DFT results

MnNiAc2O6 (Fm-3m), carriers: electrons
functional: HSE06 hybrid DFT
remark: without spin-orbit coupling
min[E_CB2(k) − E_CB1(k)] for k near the CBM (HSE06): 1.89 eV
HSE06 minimum same-k energy spacing from the lowest conduction band to the next near the conduction band minimum (up to 5 eV): 1.89 eV